surface-fluorinated monoclinic ZrO$_{2}$($\bar{1}$11) (F coverage: 18.0 atoms/nm²), reaction Zr* + F* + CH4(g) → Zr(CH3)* + HF(g) at a top Zr atom (originally bonded to 6 F; already out on the surface, 6.4 Å from its lattice site), in a rebuilt form of the surface, 1.33 nm² cell / HSE06-D3(BJ)//r2SCAN+rVV10 (remark: not checked against measurements; includes a rearrangement of the surface; the surface has many rebuilt forms, and lower ones may exist; the surface is metastable, as it has a lower form) / reaction energy of ligand uptake: 2.52 eV
α-AlF3(11-20), reaction Al(NMe2)2* + F* + Ga(NMe2)3(g) → Al(NMe2)3* + GaF(NMe2)2(g) at a top Al atom (originally bonded to 5 F), 1.39 nm² cell / r2SCAN+rVV10 (remark: not checked against measurements; a state may be metastable) / reaction energy of ligand uptake: 1.56 eV
HfF$_{4}$ (100) with one HfF$_{4}$ unit added, reaction Hf(NMe2)* + F* + Ga(NMe2)3(g) → Hf(NMe2)2* + GaF(NMe2)2(g) at the added Hf atom (originally bonded to 6 F), 1.52 nm² cell / RPBE//r2SCAN+rVV10 (remark: not checked against measurements) / reaction energy of ligand uptake: 0.63 eV
YF$_{3}$(010) slab, reaction Y* + F* + SiBr4(g) → YBr* + SiFBr3(g) at a top Y atom (originally bonded to 8 F), 1.66 nm² cell / r2SCAN+rVV10 (remark: not checked against measurements) / reaction energy of ligand uptake: -0.48 eV
(100)-oriented NiO with a clean surface, reaction NiCl2* + PMe3(g) → NiCl2(PMe3)* at a top Ni atom (originally bonded to 5 O), 1.38 nm² cell / RPBE//r2SCAN+rVV10 (remark: not checked against measurements) / reaction energy of ligand uptake: -0.52 eV
amorphous-phase ZrF$_{4}$, reaction Zr(NMe2)* + F* + Ga(NMe2)3(g) → Zr(NMe2)2* + GaF(NMe2)2(g) at a top Zr atom (originally bonded to 6 F), 1.39 nm² cell / rev-vdW-DF2//r2SCAN+rVV10 (remark: not checked against measurements; a state may be metastable; one site of one small amorphous model) / reaction energy of ligand uptake: 0.45 eV
amorphous SiO2 with 1.4 free OH per nm², reaction Si(CF3COO)3* + CF3COOH(g) → Si(CF3COO)4* + H* (on O) at a top Si atom (originally bonded to 4 O), 1.45 nm² cell / ωB97M-V//r2SCAN+rVV10 (remark: not checked against measurements; a state is an ion pair, not a neutral adsorbed molecule; a state may be metastable; another Si also takes a fifth neighbour, which the equation doesn't show; crowded by its periodic images; one patch of a glass that a learned potential made; the site is in a strained three-membered ring; the surface is metastable, as it has a lower form) / reaction energy of ligand uptake: -0.85 eV
CoCl$_{2}$ (10$\bar{1}$4) with one CoCl$_{2}$ unit added, reaction Co* + NH3(g) → Co(NH3)* at the added Co atom (originally bonded to 4 Cl), 1.49 nm² cell / RPBE//r2SCAN+rVV10 (remark: not checked against measurements; its electronic state is in doubt) / reaction energy of ligand uptake: -1.02 eV
GaF$_{3}$ (01$\bar{1}$2) facet at its site of sixfold coordination, reaction Ga(Me2amd)2* + F* + H(Me2amd)(g) → Ga(Me2amd)3* + HF(g) (Me2amd = N,N'-dimethylacetamidinate) at a top Ga atom (originally bonded to 6 F), 2.01 nm² cell / rev-vdW-DF2//r2SCAN+rVV10 (remark: not checked against measurements; a state may be metastable) / reaction energy of ligand uptake: 1.00 eV
InF$_{3}$(01$\bar{1}$2) slab, reaction In(SCH3)* + F* + CH3SH(g) → In(SCH3)2* + HF(g) at a top In atom (originally bonded to 6 F), 1.17 nm² cell / HSE06-D3(BJ)//r2SCAN+rVV10 (remark: not checked against measurements) / reaction energy of ligand uptake: -0.10 eV
bare α-Fe2O3(01-12), reaction Fe(OCH3)* + CH3OH(g) → Fe(OCH3)2* + H* (on O) at a top Fe atom (originally bonded to 5 O), 1.35 nm² cell / r2SCAN+rVV10 (remark: not checked against measurements) / reaction energy of ligand uptake: -0.56 eV
clean (110) facet of rutile-structured SnO$_{2}$, reaction Sn(tfac)3* + Htfac(g) → Sn(tfac)4* + H* (on O) (tfac = trifluoroacetylacetonate) at a top Sn atom (originally bonded to 5 O), 1.29 nm² cell / RPBE//r2SCAN+rVV10 (remark: not checked against measurements; a state may be metastable; crowded by its periodic images; sensitive to the slab's thickness) / reaction energy of ligand uptake: 0.99 eV
ScF3(100) at its sixfold site, reaction Sc(Me2amd)* + F* + H(Me2amd)(g) → Sc(Me2amd)2* + HF(g) (Me2amd = N,N'-dimethylacetamidinate) at a top Sc atom (originally bonded to 6 F), 1.62 nm² cell / ωB97M-V//r2SCAN+rVV10 (remark: not checked against measurements; a state may be metastable) / reaction energy of ligand uptake: 0.76 eV
MnCl$_{2}$(10$\bar{1}$4) slab, reaction Mn* + Cl* + H2O(g) → Mn(OH)* + HCl(g) at a top Mn atom (originally bonded to 5 Cl), 1.58 nm² cell / ωB97M-V//r2SCAN+rVV10 (remark: not checked against measurements) / reaction energy of ligand uptake: 0.35 eV
bare β-Ga2O3(010), reaction GaCl3* + N2H4(g) → GaCl3(N2H4)* at a top Ga atom (originally bonded to 3 O), 1.37 nm² cell / HSE06-D3(BJ)//r2SCAN+rVV10 (remark: not checked against measurements; a state may be metastable; the surface is metastable, as it has a lower form) / reaction energy of ligand uptake: -1.57 eV
fluorinated (111) facet of bixbyite In$_{2}$O$_{3}$ carrying 3.4 F per square nanometre, reaction InI2* + F* + SiI4(g) → InI3* + SiFI3(g) at a top In atom (originally bonded to 3 O and 3 F), 1.78 nm² cell / HSE06-D3(BJ)//r2SCAN+rVV10 (remark: not checked against measurements; a state may be metastable) / reaction energy of ligand uptake: -1.10 eV
ZnF$_{2}$(110) slab, reaction Zn* + CH3CN(g) → Zn(CH3CN)* at a top Zn atom (originally bonded to 5 F), 1.65 nm² cell / ωB97M-V//r2SCAN+rVV10 (remark: not checked against measurements) / reaction energy of ligand uptake: -1.25 eV
fluorinated MgO(111), with 13.1 F per nm², reaction Mg* + F* + SiCl4(g) → MgCl* + SiFCl3(g) at a top Mg atom (originally bonded to 3 O and 3 F), 1.22 nm² cell / r2SCAN+rVV10 (remark: not checked against measurements) / reaction energy of ligand uptake: 0.17 eV